Calculated properties

With optPBE-vdW, we obtain for Pd4ScHfMg2Sr2 (C222) a density of states within about 0.2 eV of the Fermi energy of 0.596 states/eV per atom.
Calculations on Cd2Ge2PSbAs2 (C2) with LDA (remark: doubtful: it includes the strain energy of another functional's geometry) yield a ΔHf of -0.01 eV atom⁻¹.
Calculations on CaBaOS (P63mc) with SevenNet-l3i5 (machine-learned potential) yield a ΔHf of -2.33 eV atom⁻¹.
With HISS, we obtain for Zr3Ge3Ta2C2 (Fmmm) a calculated E_gap of 0.00 eV.